First-principles data

| crystal | space group | case | functional | result |
|---|---|---|---|---|
| Cd5SeTe4 | I-4m2 | (100) surface, 9.1 Å film | r²SCAN | ionisation energy 5.59 eV |
| Pb₃Zr₅O | P6₃/mcm, no. 193 | neutral vacant Pb site, 36-atom cell, from the pure elements | SevenNet-0 (machine-learned potential) | formation energy 1.96 eV |